DFT results

With r2SCAN, we obtain for As4LiNaSn4 (P2/m) a cell volume per atom of 25.0 Å^3/atom.

Calculations on HfKLaO6Ti (F-43m) with SevenNet-l3i5 (machine-learned potential) yield an enthalpy of formation of -3.10 eV atom⁻¹.